Computed values

transition-state theory on optB88-vdW//r2SCAN+rVV10 run on amorphous SiO2 with 4.1 OH per 100 Å² of surface, reaction O-H* + Ru(PhEt)(Et-chd) → O-Ru(PhEt)(Et-chd·H)* (Ru(PhEt)(Et-chd) = (1-ethyl-1,4-cyclohexadiene)(ethylbenzene)ruthenium) at a full inhibitor layer of butylphosphonic acid (bound by BuPO3H2 + OH* → PC4H10O3* + H2O; 3.4 per nm²), less one molecule per cell,, 1.45 nm² slab cell, gas phase at 10 Pa (remark: not checked against measurements; a spectator ligand has slipped on or left its metal; an unconfirmed saddle; one patch of a glass that a learned potential made; the slab has a lower form; with estimated vibrations) finished: log10 of the rate constant of the reaction from the adsorbed state in s⁻¹ (250 °C) = -3.2